r2SCAN meta-GGA predicts that Sn$_3$Pt$_4$RhLa$_2$ (space group P$\bar{4}$m2, tetragonal) has a permittivity at 633 nm (ε1) of -0.48 and a permittivity at 633 nm (ε2) of 16.

r2SCAN meta-GGA gives ordered Sr$_{0.25}$Ca$_{0.75}$Ge$_{0.25}$Si$_{0.75}$ (space group Pmm2, orthorhombic) a permittivity at 633 nm (ε1) of 13 and a permittivity at 633 nm (ε2) of 7.3.

r2SCAN meta-GGA predicts that Ca3Au2Sn4 (space group C2/m) has a permittivity at 633 nm (ε1) of -1.1 and a permittivity at 633 nm (ε2) of 27.

r2SCAN meta-GGA gives In$_2$AuMg$_4$ (space group I4/mmm, tetragonal) a permittivity at 633 nm (ε1) of -24 and a permittivity at 633 nm (ε2) of 18.

r2SCAN meta-GGA gives Y$_4$SnC$_2$Bi (space group P$\bar{6}$m2, hexagonal) a permittivity at 633 nm (ε1) of -0.96 and a permittivity at 633 nm (ε2) of 14.

r2SCAN meta-GGA gives SrRh2Ga2B (space group P4/mmm) a permittivity at 633 nm (ε1) of 2.0 and a permittivity at 633 nm (ε2) of 10.

r2SCAN meta-GGA predicts that NiSc$_2$ (space group Fd$\bar{3}$m, cubic) has a permittivity at 633 nm (ε1) of 5.6 and a permittivity at 633 nm (ε2) of 20.

r2SCAN meta-GGA gives Ti4BN2 (space group Cmcm) a permittivity at 633 nm (ε1) of 0.52 and a permittivity at 633 nm (ε2) of 16.